Computed values

At the r2SCAN level, a sheet of W3TeSe5 (remark: doubtful: the cell and its end members may not have kept one structure) shows a ΔE_mix vs. isostructural 2D WTe2 and 2D WSe2 of 8.561 meV per atom.

At the PET-OMAD-S+D3(BJ) (machine-learned potential) level, a 2D slab of W4Te3Se5 (remark: doubtful: the cell and its end members may not have kept one structure) shows a ΔE_mix vs. isostructural 2D WTe2 and 2D WSe2 of 5.120 meV per atom.

At the PET-OMAD-S+D3(BJ) (machine-learned potential) level, a 2D slab of W4Te5Se3 (remark: doubtful: the cell and its end members may not have kept one structure) shows a ΔE_mix vs. isostructural 2D WTe2 and 2D WSe2 of 6.941 meV per atom.